{"compound": "the gas-phase dissociative electron attachment e⁻ + WCl4Br → WCl4 + Br⁻", "method": "B2GP-PLYP-D3(BJ)//ωB97X-D3(BJ)", "remark": "not checked against measurements", "thermochemical reaction threshold ΔE(0 K) [eV]": -0.91}
{"compound": "the gas-phase dissociative electron attachment e⁻ + GeH3(NHtBu) → GeH2(NHtBu) + H⁻", "method": "B2GP-PLYP-D3(BJ)//ωB97X-D3(BJ)", "remark": "not checked against measurements", "thermochemical reaction threshold ΔE(0 K) [eV]": 2.82}
{"compound": "the gas-phase dissociative ionization e⁻ + BH2(NMe2) → BH(NMe2)⁺ + H + 2 e⁻", "method": "r²SCAN-D4//ωB97X-D3(BJ)", "remark": "not checked against measurements", "thermochemical reaction threshold ΔE(0 K) [eV]": 10.85}
{"compound": "CF3OCCF2⁻ formation from gas-phase CF3OCF=CF2 by electron attachment with loss of a neutral fluorine atom", "system": "parent molecule: perfluoro(methyl vinyl ether)", "method": "ωB97M-V//ωB97X-D3(BJ)", "remark": "not checked against measurements", "thermochemical reaction threshold ΔE(0 K) [eV]": 2.48}
{"compound": "the gas-phase dissociative electron attachment e⁻ + MePO3H2 → CH2P(O)(OH)2⁻ + H", "system": "parent molecule: methylphosphonic acid", "method": "PBE0-D3(BJ)//ωB97X-D3(BJ)", "remark": "not checked against measurements", "thermochemical reaction threshold ΔE(0 K) [eV]": 2.54}
{"compound": "gas-phase dissociative attachment (e + Rh(OAc) → OAc + Rh⁻)", "method": "r²SCAN-D4//ωB97X-D3(BJ)", "remark": "not checked against measurements; an atom's spin-orbit lowering may be too small", "thermochemical reaction threshold ΔE(0 K) [eV]": 2.33}
{"compound": "the gas-phase dissociative electron attachment e⁻ + SiMe3I → SiMe3⁻ + I", "method": "CCSD(T)//ωB97X-D3(BJ)", "remark": "not checked against measurements", "thermochemical reaction threshold ΔE(0 K) [eV]": 2.56}
{"compound": "gas-phase dissociative ionization e⁻ + AlMe2(NHtBu) → AlMe(NHtBu) + CH3⁺ + 2 e⁻", "method": "r²SCAN-D4//ωB97X-D3(BJ)", "remark": "not checked against measurements", "thermochemical reaction threshold ΔE(0 K) [eV]": 13.40}
{"compound": "the gas-phase dissociative electron attachment e⁻ + LaCl3(NH3) → LaCl2(NH3)⁻ + Cl", "method": "PBE0-D3(BJ)//ωB97X-D3(BJ)", "remark": "not checked against measurements", "thermochemical reaction threshold ΔE(0 K) [eV]": 4.73}
{"compound": "gas-phase dissociative ionization e⁻ + NMe2Pr → CH3NCH2CH2CH3⁺ (rearranged) + CH3 + 2 e⁻", "system": "parent molecule: N,N-dimethylpropylamine", "method": "CCSD(T)//ωB97X-D3(BJ)", "thermochemical reaction threshold ΔE(0 K) [eV]": 8.39}
{"compound": "Sc(SiH3)Cl⁺ (rearranged) + Cl + 2e⁻ channel in the electron ionization of gas-phase Sc(SiH3)Cl2", "method": "ωB97M-V//ωB97X-D3(BJ)", "remark": "not checked against measurements", "thermochemical reaction threshold ΔE(0 K) [eV]": 11.80}
{"compound": "electron-impact dissociative attachment of MoCl3 gas forming MoCl2 and Cl⁻", "method": "B2GP-PLYP-D3(BJ)//ωB97X-D3(BJ)", "remark": "not checked against measurements", "thermochemical reaction threshold ΔE(0 K) [eV]": 0.48}
{"compound": "gas-phase ion-pair formation e⁻ + Ru(CO)(PMe3) → Ru(CO)⁻ + PMe3⁺ + e⁻", "method": "ωB97M-V//ωB97X-D3(BJ)", "remark": "not checked against measurements; a ground state's spin is unsure", "thermochemical reaction threshold ΔE(0 K) [eV]": 8.44}
{"compound": "polar dissociation of an isolated GaHBr2 molecule to GaHBr⁺ and Br⁻ by electron impact", "method": "ωB97M-V//ωB97X-D3(BJ)", "remark": "not checked against measurements", "thermochemical reaction threshold ΔE(0 K) [eV]": 7.78}
{"compound": "gas-phase dissociative ionization e⁻ + InF3(thf) → InF2(thf) + F⁺ + 2 e⁻", "system": "thf: tetrahydrofuran", "method": "r²SCAN-D4//ωB97X-D3(BJ)", "remark": "not checked against measurements", "thermochemical reaction threshold ΔE(0 K) [eV]": 22.17}
{"compound": "gas-phase dissociative electron attachment e⁻ + MoMe(CO) → Mo(CO)⁻ + CH3", "method": "CCSD(T)//ωB97X-D3(BJ)", "remark": "not checked against measurements; a ground state's spin is unsure", "thermochemical reaction threshold ΔE(0 K) [eV]": 1.62}
{"compound": "the gas-phase dissociative electron attachment e⁻ + SiHFClBr → SiFClBr⁻ + H", "method": "PBE0-D3(BJ)//ωB97X-D3(BJ)", "remark": "not checked against measurements", "thermochemical reaction threshold ΔE(0 K) [eV]": 0.97}
{"compound": "electron-impact dissociative attachment of MnBr3 gas forming MnBr2 and Br⁻", "method": "r²SCAN-D4//ωB97X-D3(BJ)", "remark": "not checked against measurements", "thermochemical reaction threshold ΔE(0 K) [eV]": -1.59}
{"compound": "gas-phase ion-pair formation e⁻ + RuCpEt(CO) → RuCp(CO)⁺ + C2H5⁻ + e⁻", "method": "r²SCAN-D4//ωB97X-D3(BJ)", "remark": "not checked against measurements", "thermochemical reaction threshold ΔE(0 K) [eV]": 9.88}
{"compound": "gas-phase ion-pair formation e⁻ + LaH(NHMe)2 → La(NHMe)2⁺ (rearranged) + H⁻ + e⁻", "method": "B2GP-PLYP-D3(BJ)//ωB97X-D3(BJ)", "remark": "not checked against measurements", "thermochemical reaction threshold ΔE(0 K) [eV]": 6.95}
{"compound": "the gas-phase ion-pair formation e⁻ + MoO2(OMe)2 → MoO(OMe)2⁺ + O⁻ + e⁻", "method": "r²SCAN-D4//ωB97X-D3(BJ)", "remark": "not checked against measurements", "thermochemical reaction threshold ΔE(0 K) [eV]": 12.40}
{"compound": "the gas-phase dissociative electron attachment e⁻ + H2NCH2CH2NH2 → NH2CHCH2NH2⁻ + H", "system": "parent molecule: ethylenediamine", "method": "PBE0-D3(BJ)//ωB97X-D3(BJ)", "remark": "not checked against measurements", "thermochemical reaction threshold ΔE(0 K) [eV]": 3.95}
{"compound": "gas-phase ion-pair formation e⁻ + CF3CF2CHF2 → n-C3F7⁺ + H⁻ + e⁻", "system": "parent molecule: 1,1,1,2,2,3,3-heptafluoropropane", "method": "PBE0-D3(BJ)//ωB97X-D3(BJ)", "remark": "not checked against measurements", "thermochemical reaction threshold ΔE(0 K) [eV]": 12.73}
{"compound": "gas-phase EI fragmentation pathway GaF(OH) + e⁻ → [GaF]⁺ + OH + 2e⁻", "method": "CCSD(T)//ωB97X-D3(BJ)", "remark": "not checked against measurements", "thermochemical reaction threshold ΔE(0 K) [eV]": 12.52}